DFT-LDA run on rutile polymorph of TiO₂, (111) film, 25% of the mismatch with RuO₂ accommodated elastically, space group C2/m (remark: not checked against measurements) finished: strain energy referenced to the fully relaxed, stress-free cell = 1.9 meV per formula unit, average biaxial stress (+ tensile, − compressive) = -1.1 GPa, in-plane lattice-mismatch strain via basal parameter a (negative if compressive) = -0.67 %, in-plane misfit strain from the c lattice constant (tensile positive) = 1.35 %
DFT-LDA run on perovskite polymorph of BaTiO₃, film orientation: (111), biaxial strain: +2%, space group: Cm, No. 8 (remark: not checked against measurements) finished: strain energy referenced to the fully relaxed, stress-free cell = 49.0 meV per formula unit, average biaxial stress (+ tensile, − compressive) = 6.0 GPa